crystal, space group, case, functional, remark, result
ordered W0.5Mo0.5S1.5Se0.5, Imm2, -, r²SCAN+D3(BJ)-ATM, -, calculated largest gap near EF 0.760 eV; calculated energy gap between occupied and unoccupied states 0.760 eV
Ta3CrSe8, P-6m2, "neutral He interstitial, 36-atom cell", PBEsol+DMFT, not the ground state, largest screened d-shell local moment in the paramagnetic phase 2.351 μ_B; largest instantaneous d-shell magnetic moment 2.891 μ_B
RbCaH6N3, C2/c, "neutral H vacancy (site 2 of 3), 44-atom cell, from the pure elements", PET-OMat-S (machine-learned potential), doubtful: it relaxed to a cell whose proportions differ from the given one's by over 8%, defect formation enthalpy ΔHf 2.31 eV
ZnAlSiN3, P1, "B on the Al site, 1 in 6", DFT-HSE06, doubtful: it includes the strain energy of another functional's geometry, energy of substitution 2.12 eV